First-principles data

[r2SCAN+rVV10] Zn5Te4Se [#156]: formation energy = -0.6 eV/atom
[DFT-r2SCAN] CrNi9Ge2 [P4/mmm]: formation energy = -0.1 eV/atom
[DFT-HSE06] silver magnesium tin sulfide (Ag2MgSnS4) [#121]: formation energy = -0.6 eV/atom
[DFT-r2SCAN] spinel MgSc2Se4 [#227]: formation energy = -1.8 eV/atom
[r2SCAN+rVV10] scandium gallium telluride (Sc2GaTe) [#63]: formation energy = -1.0 eV/atom
[DFT-r2SCAN] intermetallic V5Cr3 [#123]: formation energy = 0.0 eV/atom
[DFT-r2SCAN] intermetallic YbMgAu [#62]: formation energy = -0.7 eV/atom
[DFT-r2SCAN] Ce2Ni3Si5 [Ibam]: formation energy = -0.8 eV/atom